Calculated properties

We ran r2SCAN on the (112̄0) surface of 24R-SiC (terminated by SiC over SiC) and found that its outward displacement of the outermost C atoms relative to the slab centre is -0.02 Å and its outward displacement of the outermost Si atoms relative to the slab centre is -0.24 Å.
When migration of the silver interstitial in triclinic AgV₄O₁₀ in P1, No. 1 (ion charge: 1, path: the easiest) is calculated with r²SCAN+U on a learned potential's paths, the migration energy barrier is 0.39 eV.
We ran DD-RSH-CAM on N_Se in wurtzite-stannite Cu₂ZnSiSe₄ (Wyckoff site 2a, x = 0, y = 0.68, z = 0.35) (remark: further charges may be stable) and found that its E(0/-) - E_VBM is 0.99 eV and its E_CBM - E(0/-) is 1.39 eV.
When Ag_La in hexagonal La₃AgSiSe₇ in P6₃, No. 173 is calculated with HSE06, the E(0/-) - E_VBM is 0.36 eV, the E_CBM - E(0/-) is 2.00 eV, the E(-/2-) - E_VBM is 0.78 eV and the E_CBM - E(-/2-) is 1.58 eV.
When a random solid solution of AgGa(Te₁₋ₓSₓ)₂ (x = 0.75) in I4̄2d, No. 122 is calculated with r²SCAN+rVV10, the formation enthalpy is -0.51 eV/atom.
When La_Ba in tetragonal Ba₂GeSb₄S₁₀ in P4₂/mbc, No. 135 (at the chemical potential limit most favorable to the defect) is calculated with r²SCAN+rVV10 with HSE06 band edges (remark: further charges may be stable), the ΔH_f (E_F = E_VBM + E_g/2) is 0.26 eV.
We ran r2SCAN on a random alloy of Ca0.246Mg0.754O in Fm-3m and found that its mixing energy is 88.8 meV atom⁻¹, its regular solution parameter Ω is 0.957 eV per shared site, its theoretical density is 3.51 g/cm³ and its departure of the cell volume from Vegard's law (positive if larger) is 1.7 %.
When Nd_Ba in orthorhombic Ba₃SnTeS₄ in Cmcm, No. 63 (Wyckoff position 4c at (0, 0.05, 0.25), growth conditions giving the defect its lowest formation energy) is calculated with r²SCAN+rVV10 with HSE06 band edges, the ΔH_f (E_F = E_VBM + E_g/2) is 1.12 eV.
When Sb on Ge's site in beta-GeS2 in P21/c (site 4e at 0.34 0.5 0.7, in the growth that favours it most) is calculated with r²SCAN+rVV10 with HSE06 band edges, the ΔH_f (E_F = E_VBM + E_g/2) is 1.16 eV.
When the (031) surface of Y4Zr3O12 in P-1 (ending in ZrO2 over Y4ZrO8, from the bulk band edges) is calculated with r2SCAN, the CBM depth below vacuum is 1.04 eV.
When the (100) surface of MnSiO₃ clinopyroxene (terminated by half a plane of Mn over 2 O, from the bulk band edges) is calculated with HSE06, the CBM depth below vacuum is 0.24 eV.
We ran r2SCAN on a self-trapped electron polaron in rhombohedral K₄Er₃ScO₈ in R3̄m, No. 166 and found that its E_ST is 0.35 eV, its depth of the level below the bottom of the conduction band is 1.49 eV and its lattice distortion energy is 1.14 eV.